{"formula": "silicon monovacancy near the interface of HfO2 with the (001) face of silicon", "case": "8.5 Å into the Si from interface 2, the lower (001) face of Si against HfO2, at a site bonded to 4 Si", "xc": "DFT-HSE06", "remark": "one site in one model; this method missed its lab check", "(0/-1) charge transition level above the Si VBM [eV]": 0.78, "energy from the 0/-1 defect level up to the conduction band minimum of silicon [eV]": 0.35, "defect level (0/-1) above EV of a-HfO2 [eV]": 3.55, "conduction band minimum of amorphous HfO2 minus the (0/-1) charge transition level [eV]": 2.01}
{"formula": "W substituting for Si near the interface between Si4O5N2 and Si(001)", "case": "1.4 Å into the amorphous Si4O5N2 from interface 2, at a site bonded to 1 N + 3 O", "xc": "HISS", "remark": "one site in one model; one charge is only metastable; includes a wider rearrangement of the stack; its rebonding leaves an atom further out short of a bond; the same calculation in HSE06 missed its lab check", "(-1/-2) charge transition level above the Si VBM [eV]": 1.71}